Calculated properties

formula	space group	method	heat of formation [eV per atom]	experiment
VZr6SiC2	Fm-3m, no. 225	PBE	-0.36	-
Li-Nd-Cd compound LiNdCd2	Fm-3m, no. 225	r²SCAN	-0.32	-
Nd-Cu-Ga compound NdCuGa3	I4mm, no. 107	PBEsol	-0.56	-
sodium nickel manganese oxide Na3Ni3MnO8	C2/m, no. 12	r2SCAN+U	-1.49	-
calcium europium oxide Ca2EuO3	P-3m1, no. 164	r²SCAN	-3.13	-
OsN2Br2	Fmm2, no. 42	rev-vdW-DF2	0.40	-
Cs2NiFe(CN)6	Fm-3m	r2SCAN+rVV10	-0.22	-
iron gallium oxide Fe3Ga3O8	C2/m, no. 12	r2SCAN+U	-1.89	-
2H-AuAlO2	P63/mmc	r²SCAN	-2.09	-
potassium vanadium oxide KVO3	Pbcm, no. 57	r2SCAN+rVV10	-2.57	formation enthalpy -1170 kJ/mol (orthorhombic)
Fe2Si	Cmcm	r²SCAN	-0.14	Fe2Si (phase not stated): formation enthalpy -77.9 kJ/mol
Hf2FeSi2	Immm	r²SCAN	-0.74	-
VCrOF3	P1, no. 1	r2SCAN+U	-2.73	-
sodium uranium fluoride Na2UF6	C2/m, no. 12	r2SCAN+U	-3.48	-
As2Te3	Cm, no. 8	rev-vdW-DF2	0.05	As2Te3 (monoclinic, C2/m): formation enthalpy -37.7 kJ/mol (298.15 K)
europium gallium silicide EuGaSi	P63/mmc, no. 194	r²SCAN	-0.64	-
Ta-Cu-Al compound TaCuAl	Cmcm, no. 63	PBE	-0.28	-
Hf4Y2O5N4	C2/m, no. 12	r2SCAN+rVV10	-2.92	-
Hf-Rh-Ir-Al compound Hf3RhIr2Al3	P-62m, no. 189	r²SCAN	-0.98	-
Mn4Au	I4/mmm	r²SCAN	-0.18	-
TiBH	R-3m, no. 166	r²SCAN	-0.82	-
CsGaO2	I-42d	PBE	-1.74	-
chromium titanium nitride CrTiN2	Pmm2, no. 25	PBE	-1.01	-
TaKBr3Cl3	R3m, no. 160	HSEsol	-1.47	-